Calculated properties

Crystal	System	Functional	Remark	Quadrupole coupling C_Q of ¹⁷O [MHz]
reduced-density amorphous InGaZnO4 (ρ = 5.53 g cm⁻³)	O atom (bonded to 2 Ga and 1 Zn; 3.26 Å from the defect) at an O vacancy (charge +2; the missing O was bonded to 1 In, 2 Ga and 1 Zn; nearest metals In at 2.4 Å, Ga at 2.5 Å, Zn at 2.5 Å, Ga at 2.7 Å and Ga at 3.3 Å)	LAK on r²SCAN geometries	such values missed their lab check; a learned potential made the glass	5.24